Crystal, Symmetry, Case, Theory, DOS near EF (about ±0.4 eV) [states/eV per atom]
ordered Sn₀.₁₂₅Ge₀.₁₂₅Si₀.₇₅, "P3m1, trigonal", -, PBEsol, 0.104
La₂TiIr₄P₃, "P-4m2, tetragonal", "neutral lanthanum-on-iridium antisite (site 3 of 3), 30-atom cell", PBEsol, 0.625
BaCa₂LaNi, "P4/mmm, tetragonal", "neutral missing barium atom, 30-atom cell", PBEsol, 1.005
Y₃PtAuAgIn₃, "P3, trigonal", "neutral hydrogen interstitial, 27-atom cell", r2SCAN+SOC, 0.346